- BaLa2F8 [C2/m]: r2SCAN crystallographic density D_x 5.25 g/cm^3
- Ca3Mg7Cu2 [R-3m]: r2SCAN crystallographic density D_x 2.34 g/cm^3
- CrPt6Sn [P4/mmm]: r2SCAN crystallographic density D_x 17.9 g/cm^3
- CaPt2Si2 [P4/nmm]: r2SCAN (remark: elastically unstable) crystallographic density D_x 9.30 g/cm^3